Calculated properties

According to DFT-r2SCAN, Sc$_{4}$SbS$_{2}$ [P2$_{1}$/m] has a lattice parameter a of 3.813 Å, a cell length b of 12.37 Å and a lattice constant c of 6.351 Å.

At the DFT-HSE06 level, Cd on the Ga site in TlSe-type In$_{0.5}$Ga$_{0.5}$Se (1 in 8) (remark: doubtful: it includes the strain energy of another functional's geometry) shows a substitutional energy of 1.00 eV.